DFT results

Calculations on δ-NbN with DFT-PBE yield a mean Fermi velocity of 8.897 10⁵ m/s.
With DFT-r2SCAN, we obtain for TiMoN2 in P-3m1 (on the lattice of HfMoN2) a mean Fermi velocity of 3.677 10⁵ m/s.
Calculations on MnCoAlSi in F-43m (+1.5% uniaxial strain along [111], other dimensions held) with vdW-DF-C09 yield a mean Fermi velocity of 3.025 10⁵ m/s, an energy relative to the unstrained cell of 3.083 meV/atom and a uniaxial stress, positive in tension of 5.315 GPa.
With AM05, we obtain for HfZrN2 in P4/mmm (remark: doubtful) a mean Fermi velocity of 10.21 10⁵ m/s.
With DFT (LDA), we obtain for L12 LuAl3 (remark: doubtful) a mean Fermi velocity of 7.707 10⁵ m/s.
With DFT-PBEsol, we obtain for RuCu2 in Fm-3m (remark: doubtful) a mean Fermi velocity of 2.607 10⁵ m/s.
With PBE+D3(BJ), we obtain for Tl2SbBi in P4/mmm (remark: doubtful) a mean Fermi velocity of 6.299 10⁵ m/s.
With DFT-PBE, we obtain for B2 CoAl in Pm-3m (remark: doubtful) a mean Fermi velocity of 2.802 10⁵ m/s.